{"compound": "orthorhombic TiNiSi", "space_group": "Pnma", "method": "r2SCAN", "percent expansion of the a axis for 1% volume expansion": 0.36, "percent change in lattice parameter b per 1% change in volume": 0.34, "percent c-axis strain at 1% volumetric strain": 0.30}
{"compound": "Ga₃Nb₅", "space_group": "I4/mcm, No. 140", "method": "r2SCAN", "percent expansion of the a axis for 1% volume expansion": 0.32, "percent c-axis strain at 1% volumetric strain": 0.37}
{"compound": "Ca5Sb3", "space_group": "P63/mcm", "method": "r2SCAN+rVV10", "percent expansion of the a axis for 1% volume expansion": 0.22, "percent c-axis strain at 1% volumetric strain": 0.55}
{"compound": "Zr3O", "space_group": "R-3c", "method": "r2SCAN", "percent expansion of the a axis for 1% volume expansion": 0.33, "percent c-axis strain at 1% volumetric strain": 0.34}
{"compound": "AlIn₂Sb₃", "space_group": "I4̄m2, No. 119", "method": "r2SCAN+rVV10", "percent expansion of the a axis for 1% volume expansion": 0.33, "percent c-axis strain at 1% volumetric strain": 0.33}
{"compound": "PdMgF₆", "space_group": "R3̄, No. 148", "method": "r2SCAN", "percent expansion of the a axis for 1% volume expansion": 0.50, "percent c-axis strain at 1% volumetric strain": -0.01}
{"compound": "Cu₂SiS₃", "space_group": "Cmc2₁, No. 36", "method": "r2SCAN", "percent expansion of the a axis for 1% volume expansion": 0.35, "percent change in lattice parameter b per 1% change in volume": 0.36, "percent c-axis strain at 1% volumetric strain": 0.29}
{"compound": "Zr3Ti2Ga3", "space_group": "P63/mcm", "method": "r2SCAN", "percent expansion of the a axis for 1% volume expansion": 0.30, "percent c-axis strain at 1% volumetric strain": 0.40}
{"compound": "2H-SnS₂", "space_group": "P3̄m1, No. 164", "method": "r2SCAN+rVV10", "percent expansion of the a axis for 1% volume expansion": 0.09, "percent c-axis strain at 1% volumetric strain": 0.83}
{"compound": "kagome-staircase V₂Ni₃O₈", "method": "r2SCAN+U", "percent expansion of the a axis for 1% volume expansion": 0.37, "percent change in lattice parameter b per 1% change in volume": 0.30, "percent c-axis strain at 1% volumetric strain": 0.33}
{"compound": "L10 GaTi", "method": "r2SCAN", "percent expansion of the a axis for 1% volume expansion": 0.34, "percent c-axis strain at 1% volumetric strain": 0.32}
{"compound": "θ-AlF₃", "method": "r2SCAN", "percent expansion of the a axis for 1% volume expansion": 0.33, "percent c-axis strain at 1% volumetric strain": 0.34}